We ran r²SCAN on monoclinic HfTa15O35 (space group Pm) and found that its E_f is -2.97 eV per atom.

When orthorhombic Li2Si3O7 (space group Cmc21) is calculated with r2SCAN+rVV10, the E_f is -2.89 eV per atom.

When orthorhombic Rb2CuTaS4 (space group Fddd) is calculated with r2SCAN+rVV10, the E_f is -1.27 eV per atom.

When tetragonal Fe2TiSi (space group P4/mmm) is calculated with r²SCAN, the E_f is -0.41 eV per atom.

When cubic Li2ZrIn (space group Fm-3m) is calculated with r²SCAN, the E_f is -0.11 eV per atom.

We ran r2SCAN+rVV10 on cubic ordered LiHg0.5Zn0.5 (space group Fm-3m) and found that its E_f is -0.24 eV per atom.

We ran r2SCAN+rVV10 on Ba2CdSe3 (space group Pnma) and found that its E_f is -1.87 eV per atom.

When orthorhombic HfNb2BiH (space group Ama2) is calculated with r²SCAN, the E_f is -0.14 eV per atom.

When tetragonal Mg3CuHg5 (space group I4mm) is calculated with r²SCAN, the E_f is -0.09 eV per atom.

We ran r2SCAN+D3 on orthorhombic Mg(NH2)2 (space group Ibam) and found that its E_f is -0.57 eV per atom.

We ran GGA-PBEsol on tetragonal BaAgSn3 (space group I4mm) and found that its E_f is -0.47 eV per atom.

When trigonal Cu2Bi2Te (space group P-3m1) is calculated with r²SCAN, the E_f is 0.00 eV per atom.

When MoSiP (space group C2/m) is calculated with r²SCAN, the E_f is -0.35 eV per atom.

We ran r²SCAN on RbBaAlF6 (space group P3m1) and found that its E_f is -3.86 eV per atom.

When tetragonal Cd4P5I (space group I-4) is calculated with r²SCAN, the E_f is -0.22 eV per atom.

We ran r²SCAN on orthorhombic LiSrN (space group Pnma) and found that its E_f is -0.61 eV per atom.

When tetragonal BaSr3Cu8O16 (space group P-4) is calculated with r²SCAN, the E_f is -1.45 eV per atom.

When tetragonal Tc2Al (space group I4/mmm) is calculated with r²SCAN, the E_f is -0.46 eV per atom.

We ran r²SCAN on ScTiN (space group Imma) and found that its E_f is -1.39 eV per atom.

When tetragonal BaSnF4 (space group P4/nmm) is calculated with HSE, the E_f is -3.18 eV per atom.

When rhombohedral Rb2BiSbTe4 (space group R-3m) is calculated with r2SCAN+rVV10, the E_f is -0.67 eV per atom.

When rhombohedral Hf2Zr2CN3 (space group R-3m) is calculated with r²SCAN, the E_f is -1.71 eV per atom.

We ran r2SCAN+rVV10 on tetragonal K4BaP2Se (space group I4/mcm) and found that its E_f is -0.91 eV per atom.

When monoclinic LiScBr4 (space group P2/c) is calculated with rev-vdW-DF2, the E_f is -1.68 eV per atom.